{"formula": "wurtzite ZnO", "sg": "P63mc", "case": "Ag on Zn's site next to Ga on Zn's site, charge +1, spin 1/2, about C1 symmetry, nucleus: Ga with 4 O at 1.83 to 1.87 Å, part of the defect, 3.53 Å from the atom with the most spin", "xc": "DD-PBE0 on HSE06 geometries", "remark": "the isotropic part lacks core polarization", "Fermi contact term for ⁶⁹Ga [MHz]": -0.90, "anisotropic part (A∥ − a_iso)/2 of the ⁶⁹Ga hyperfine interaction [MHz]": 0.27}
{"formula": "dimerized silicon (100)-(2×1) with one Si–H bond per dimer atom", "case": "reaction Si-H* + Si(NMe2)4 → Si-Si(NMe2)3* + HNMe2 (ligand exchange on a hydrogen-ended surface), 1.18 nm² supercell", "xc": "rev-vdW-DF2//r2SCAN+rVV10", "remark": "not checked against measurements; a higher saddle may lie on the way; the saddle covers only part of the step", "ΔE‡ relative to the adsorbed reactants [eV]": 1.69, "transition-state energy relative to the separated reactants [eV]": 1.07, "back-reaction barrier from the surface-bound products [eV]": 1.48, "overall activation energy (maximum energy increase from any state to any later state, including desorption) [eV]": 1.69}